Computed values

Within r2SCAN+rVV10, hafnium(III) chloride (#59) is found to have a density of 4.59 g cm⁻³ and an E_compound − E_competing phases of 40 meV per atom.
Within DFT (PBE), CsAsF4 (P21) is found to have a density of 3.44 g cm⁻³, an E_compound − E_competing phases of -55 meV per atom and an E_coh per atom of 3.82 eV/atom.
CuF7LiV (#5) was studied in r2SCAN+U, where its density equals 3.83 g cm⁻³ and its E_compound − E_competing phases equals 41 meV per atom.
BiCdO2Br (Amm2) was studied in r2SCAN+rVV10, where its density equals 7.24 g cm⁻³, its E_compound − E_competing phases equals 14 meV per atom and its E_coh per atom equals 3.48 eV/atom.
Within DFT (PBE), TiPt (I41/amd) is found to have a density of 12.92 g cm⁻³, an E_compound − E_competing phases of 47 meV per atom, an E_coh per atom of 6.29 eV/atom and an electronic DOS g(EF) of 0.72 per eV per atom.
Within r2SCAN meta-GGA, BHfSc (#164) is found to have a density of 7.65 g cm⁻³, an E_compound − E_competing phases of 64 meV per atom and an E_coh per atom of 6.00 eV/atom.
NaTl-type InLi was studied in r2SCAN meta-GGA, where its density equals 5.08 g cm⁻³, its E_coh per atom equals 2.35 eV/atom and its electronic DOS g(EF) equals 0.16 per eV per atom. As measured, InLi (Fd-3m) has a density of 5.158 g/cm³ (single crystal, 293 K).
Within r2SCAN+rVV10, K2CuF4 (Cmce) is found to have a density of 3.42 g cm⁻³, an E_compound − E_competing phases of -4 meV per atom and an E_coh per atom of 3.95 eV/atom. In experiments on K2CuF4 (phase not stated), the density is 3.29 g/cm³.
Lu3MgH4 (P4/mmm) was studied in r2SCAN meta-GGA, where its density equals 7.98 g cm⁻³, its E_compound − E_competing phases equals 16 meV per atom, its E_coh per atom equals 3.57 eV/atom and its electronic DOS g(EF) equals 0.30 per eV per atom.
Within r2SCAN meta-GGA, CuGaLiNi (#216) is found to have a density of 7.05 g cm⁻³, an E_compound − E_competing phases of 24 meV per atom, an E_coh per atom of 3.47 eV/atom and an electronic DOS g(EF) of 0.40 per eV per atom.
Within DFT (PBE), calcite CaCO3 (R-3c) is found to have a density of 2.62 g cm⁻³, an E_compound − E_competing phases of -230 meV per atom and an E_coh per atom of 6.10 eV/atom. Experiment gives it a density of 2.71 g/cm³ (trigonal (marble)) and a cohesive energy of 2850 kJ/mol (standard enthalpy of atomisation).
Within r2SCAN meta-GGA, Ce3Co2P4Pd2 (#71) is found to have a density of 7.55 g cm⁻³, an E_compound − E_competing phases of 56 meV per atom, an E_coh per atom of 5.08 eV/atom and an electronic DOS g(EF) of 0.78 per eV per atom.
Within r2SCAN+U, MnPd3O4 (Pm-3n) is found to have a density of 7.80 g cm⁻³, an E_compound − E_competing phases of 101 meV per atom and an electronic DOS g(EF) of 0.13 per eV per atom.
LuNpO4 (#123) was studied in r2SCAN meta-GGA, where its density equals 10.78 g cm⁻³, its E_compound − E_competing phases equals -6 meV per atom and its E_coh per atom equals 6.92 eV/atom.
C2NiZr2 (#139) was studied in r2SCAN meta-GGA, where its density equals 6.75 g cm⁻³, its E_compound − E_competing phases equals 56 meV per atom, its E_coh per atom equals 7.00 eV/atom and its electronic DOS g(EF) equals 0.36 per eV per atom.
Within r2SCAN meta-GGA, PrSSe (#14) is found to have a density of 5.73 g cm⁻³ and an E_compound − E_competing phases of 45 meV per atom.